Simulation summary

Compound; Case; Method; Remark; Peak interlayer shear stress [MPa]
parallel bilayer WS2 on the sliding pathway with initial state AbA BcB and final state AbA CaC; under a vertical pressure of 8 GPa, sites lettered from the bottom, anions in capitals; optB86b-vdW; not checked against measurements; 1831